DFT results

Crystal	Symmetry	Method	Result
LaCu2AlSn intermetallic	P4/nmm, no. 129	DFT-r2SCAN	nearest-neighbour Cu–Al distance 2.51 Å; nearest-neighbour Cu–Sn distance 2.59 Å; nearest-neighbour La–Sn distance 3.32 Å
magnesium rhodium silicide Mg2Rh2Si	P4/mbm, no. 127	DFT-r2SCAN	average Bader volume per Mg atom 6.0 Å^3; average Bader volume per Rh atom 26.3 Å^3; average Bader volume per Si atom 15.0 Å^3